First-principles data

Compound  Space group  Method  Result
SrRhGe3  I4mm  HSE06 hybrid DFT  lowest Γ-point phonon frequency excluding acoustic modes (imaginary reported as negative) 103.7 cm-1
AuCu2Pd  R3m  HSE06 hybrid DFT  lowest Γ-point phonon frequency excluding acoustic modes (imaginary reported as negative) 56.10 cm-1
ZrTiZnIn  P4mm  HSE06 hybrid DFT  lowest Γ-point phonon frequency excluding acoustic modes (imaginary reported as negative) 108.0 cm-1
Ba2CsI6Tl  R3  DFT (PBEsol)  lowest Γ-point phonon frequency excluding acoustic modes (imaginary reported as negative) 21.36 cm-1; average ε_∞ 3.513; n_avg (long-wavelength limit, mean over directions) 1.874; optical birefringence (extraordinary minus ordinary) -0.023